Computed values

| Compound | Space group | System | Theory | Remark | Result |
|---|---|---|---|---|---|
| single Ni atom on unsupported 1H-phase WSe₂ monolayer with a W vacancy and three of the Se atoms bonded to it also missing, cut from the upper face | - | where it lands from above | r2SCAN+rVV10 | - | Bader charge of Ni 0.18 e; Hirshfeld spin population of Ni, N↑ − N↓ 0.00 μ_B; total magnetisation 0 μ_B; shortest Ni–Se distance d_min 2.34 Å; shortest Ni–W distance d_min 2.56 Å |
| amorphous SiO2 with 4.1 OH per nm² | - | O atom (in a molecule with no bond to the surface; bonded to C; accepting an H bond from O) of intact adsorbed CF3COOH, coverage 0.69 per nm² | PBEsol ΔSCF on r2SCAN+rVV10 geometries | its lab check passed, but had no case like this; one small patch, and a learned potential made the glass; the surface is metastable, as it has a lower form | O 1s core-level binding energy (CLBE, from the surface's pre-adsorption vacuum level, aligned to one measured peak) 538.73 eV; O 1s core-level shift with respect to the substrate line 0.57 eV |
| wurtzite AlN | P63mc | Li on Al's site next to interstitial H, in its lowest form at each charge | DFT (r2SCAN) | not checked against measurements | relaxation volume ΔV_rel of the 0 charge state 5.7 Å^3; strain derivative of the formation energy in charge state 0 under tensile biaxial strain in the (001) plane -95 meV/%; strain derivative of the defect formation energy for uniaxial stress along [100] (tensile strain positive), charge state 0, minimum over defect orientations -61 meV/%; strain sensitivity of the defect formation energy under [100] uniaxial tensile stress, signed maximum over orientations (q = 0) -20 meV/% |
| reaction hfac* + O* → CF3C(O)CC(CF3)O* + OH* on Rh(211) | - | hfac: hexafluoroacetylacetonate | RPBE//rev-vdW-DF2 | the barrier may be too low, as DFT didn't follow the whole path | energy barrier measured from the isolated adsorbed reactants 0.92 eV |
| bare GaAs(110) | - | band of the Ga-Cl stretch of Cl bonded to Ga (one mode per cell) at the reacting site after the step HfCl4 → HfCl3* + Cl*, 1.4 nm² cell | rev-vdW-DF2 | the product may have lower forms | harmonic vibrational frequency 341 cm-1 |
| unsupported orthorhombic SnO₂(110) film (α-PbO₂ type, Pbcn, 3 cation layers) | - | indexed on a 4.7 × 5.7 × 5.2 Å cell, bare | r2SCAN+rVV10 | not checked against measurements | average bond distance in metal layer 1 counting inward from the surface (mean of top and bottom) 2.046 Å; average bond distance in metal layer 2 counting inward from the surface (mean of top and bottom) 2.057 Å |
| neutral Si–Ge bond hydrolysis in SiH(OH)₂–GeH₃ (SiGe cluster model) in water | - | 3 further explicit waters, in pure water, an alternative to the lowest path found, direct path with no adduct | PBE0-D3(BJ)/SMD//B3LYP-D4 | this method missed its lab check; ωB97M-V's barriers for Ge and SiGe are far above those from measured etch rates | largest free energy barrier at 25 °C measured from the reactants or any preceding minimum 75.0 kJ/mol |
| 3C-SiC crystal (F-43m) with 3.0×10²¹ gallium atoms per cubic centimeter incorporated on 6.25% of its silicon sites | - | periodic array of neutral dopants, at the undoped r2SCAN lattice, no spin-orbit coupling | DFT (r2SCAN) | not checked against measurements | energy of the lowest VBM-derived level in the doped crystal relative to the undoped VBM -0.743 eV; lowest-sublevel spectral weight of the split valence band edge Ev 10 %; dopant-induced energy shift of the second-lowest-lying state split from the valence-band edge 0.192 eV; spectral weight of the second-lowest sublevel of the split valence band edge 87 % |
| the reaction Ir(CH2CHCHCH2)(Cp)* + H* → Ir(CH2CHCHCH2)* + CpH* on Ir(111) | - | - | harmonic transition-state theory on optB88-vdW//rev-vdW-DF2 | the same calculation in rev-vdW-DF2 missed its lab check on barriers; the path may rise further; only an estimate, as no saddle converged | log10(kf/s⁻¹) at 200 °C, per site at unit coverages 2.0; log10(kf/s⁻¹) at 300 °C, per site at unit coverages 4.0; log10(kf/s⁻¹) at 400 °C, per site at unit coverages 5.5; log10 of the reverse reaction rate per site in s⁻¹ at unit coverages and 300 °C -17.1 |
| gas-phase dissociation SnHEt2⁻ → SnEt2 + H⁻ | - | - | ωB97M-V//ωB97X-D3(BJ) | not checked against measurements | E_diss at 0 K 2.89 eV |
| Zr(NEtMe)4 adsorbed on amorphous Al2O3 with 7.2 F per nm² | - | coverage 0.45 per nm², intact | HSE06-D3//r2SCAN+rVV10 | not checked against measurements; one small patch, and a learned potential made the glass; the surface is metastable, as it has a lower form | E_slab+ads − E_slab − E_ads,free -2.72 eV |
| a-Ta₂O₅ with an OH site density of 4.7 sites/nm² | - | aniline adsorbed, 1.27 nm² cell | r2SCAN+rVV10 | one patch of a glass that a learned potential made; the slab has a lower form | d_min(N_molecule–Ta_surface) 2.40 Å; d_min(H_molecule–O_surface) 2.25 Å; largest N-C bond stretch on adsorption 3 %; Bader charge of the adsorbate 0.12 e |